Computed values

## BiB2O4F in #145, Zn-on-B substitution (next to 1 F and 3 O), 1 in every 6 substituted
DFT (PBEsol) results
ΔE_sub: 5.12 eV

## Ba-Cu-Zn compound Ba2CuZn in #194, Cd-on-Cu substitution, 1 in every 8 substituted
SevenNet-l3i5 (machine-learned potential) results
ΔE_sub: -0.48 eV

## magnesium zinc oxide (Mg2ZnO3) in #131, Al-on-Zn substitution, 1 in every 8 substituted
HSE06 hybrid DFT results
remark: doubtful: it includes the strain energy of another functional's geometry
ΔE_sub: -2.32 eV

## stannite Ag2CdGeSe4, Zn-on-Ag substitution, 1 in every 8 substituted
r2SCAN+SOC results
ΔE_sub: -0.39 eV

## Ir-Pd-Al compound IrPd3Al4 in #146, Ga-on-Al substitution (next to 6 Al, 2 Ir and 5 Pd), 1 in every 16 substituted
PET-OMat-S (machine-learned potential) results
ΔE_sub: 0.65 eV

## SrCa2Zn2 in C2/m, Ba substituting for Sr, 1 in 5
r2SCAN meta-GGA results
ΔE_sub: 0.07 eV

## Zr-Ir-Pt compound ZrIrPt2 in #123, Hf-on-Zr substitution, 1 in every 8 substituted
SG4 results
remark: doubtful: it includes the strain energy of another functional's geometry
ΔE_sub: -0.24 eV

## niobium sulfide (Nb3S4) in #164, Mo-on-Nb substitution (site 1 of 2), 1 in every 12 substituted
optB88-vdW results
remark: doubtful: it includes the strain energy of another functional's geometry
ΔE_sub: 1.27 eV

## Y2InAlN4 in Pm, Si substituting for Al, 1 in 4
HSE06 hybrid DFT results
remark: doubtful: it includes the strain energy of another functional's geometry
ΔE_sub: 1.26 eV

## In2S3 in I41/amd, Se substituting for S (site 1 of 3), 1 in 24
DFT-LDA results
remark: doubtful: it includes the strain energy of another functional's geometry
ΔE_sub: 0.47 eV

## Ga4BP5 in #119, Ge-on-P substitution (site 2 of 3), 1 in every 25 substituted
DFT (PBEsol) results
ΔE_sub: 1.26 eV

## Zr-Nb-Ni-Sn compound Zr4NbNi5Sn5 in #160, Ge-on-Sn substitution (site 5 of 5), 1 in every 15 substituted
BEEF-vdW results
remark: doubtful: it includes the strain energy of another functional's geometry
ΔE_sub: -0.14 eV

## AgCu2SbTe4 in I-42m, As substituting for Te, 1 in 20
HSE06 hybrid DFT results
ΔE_sub: 0.98 eV

## chalcopyrite ZnSnAs2, Re-on-Sn substitution, 1 in every 8 substituted
DFT (PBEsol) results
ΔE_sub: 2.62 eV

## Y2ScInN4 in C2/m, Mg substituting for In, 1 in 4
r2SCAN+SOC results
ΔE_sub: -0.57 eV

## K6CuSi2O8 in #2, P-on-O substitution (site 4 of 4), 1 in every 16 substituted
SevenNet-0+D3(BJ) (machine-learned potential) results
ΔE_sub: 4.91 eV